Calculated properties

[DFT (PBEsol)] C15 CaNi2 [Fd-3m], on the lattice of YNi2: mean nearest-neighbor separation = 2.643 angstrom, ⟨d⟩ from the Ca site to its 16 NNs = 2.963 angstrom
[DFT (PBEsol)] hexagonal Pt2AgTi [P-6m2, no. 187], lattice parameters set to TiAgAl2 values: mean nearest-neighbor separation = 2.711 angstrom, ⟨d⟩ from the Pt site to its 12 NNs = 2.835 angstrom
[DFT (r2SCAN)] rhombohedral NaNCO [R3m, no. 160], +2% biaxial (0001) strain at constant perpendicular cell length: mean nearest-neighbor separation = 1.511 angstrom, shortest N–neighbor distance in the first coordination shell = 1.187 angstrom, maximum first-shell N–neighbour separation r_max = 1.187 angstrom
[DFT (PBEsol)] delafossite CuAlO2 [R-3m], -3% biaxial strain in the (0001) plane, other dimensions held: mean nearest-neighbor separation = 1.850 angstrom, shortest Al–neighbor distance in the first coordination shell = 1.873 angstrom, maximum first-shell Al–neighbour separation r_max = 1.873 angstrom